Simulation summary

MgTi2O4 (magnesium titanium oxide) (Cmcm) | PBEsol | volume 9.6 Å³ per atom
intermetallic Mg5PdIn2 (I4/mmm) | r2SCAN | volume 20.1 Å³ per atom